Simulation summary

GGA-PBEsol gives a neutral Ta vacancy (V_{Ta}) (next to 4 Nb and 4 Ta) in tetragonal Ta-Nb compound Ta3Nb (#123) (in the tantalum-rich limit, using a cell of 32 atoms) a defect formation energy of 2.82 eV.

GGA-PBEsol gives a neutral C vacancy (site 1 of 5) in ZrTi3CrC5 (R3m) (40-atom cell, from the pure elements) (remark: doubtful: the cells may differ in a second way, such as a distortion that only some of them made, so their differences needn't come from the stated change) a defect formation energy of 0.82 eV.

r²SCAN predicts that a neutral Te vacancy (next to 4 Sc) in CsSc3Cu2Te6 (C2/m) (36-atom cell, from the pure elements) (remark: doubtful) has a defect formation energy of 3.62 eV.

r2SCAN+D3(BJ) gives a neutral Ir vacancy (Vac_{Ir}) (next to 12 Ir) in cubic V-Ir compound VIr7 (#225) (in the iridium-rich limit, using a cell of 32 atoms) a defect formation energy of 2.20 eV.

PET-OMat-S (machine-learned potential) gives a neutral N vacancy (site 1 of 3) in InAl2N3 (Cc) (36-atom cell, from the pure elements) a defect formation energy of 2.43 eV.

PET-MAD-S 1.6 (machine-learned potential) predicts that a neutral Zn vacancy (V_{Zn}) (site 4 of 4) in rhombohedral Zn4STe3 (#160) (32-atom supercell, elemental reference states) has a defect formation energy of 2.56 eV.

SCAN+rVV10 gives a neutral Ge vacancy (V_{Ge}) (next to 3 Hf and 6 Ti) in trigonal hafnium titanium germanide (HfTiGe) (#157) (27-atom supercell, elemental reference states) (remark: doubtful: it includes the strain energy of another functional's geometry) a defect formation energy of 3.93 eV.

PET-OMat-S+D3(BJ) (machine-learned potential) gives a neutral Zn vacancy (site 1 of 4) in Hg3Zn5Te8 (Cm) (32-atom cell, from the pure elements) a defect formation energy of 1.64 eV.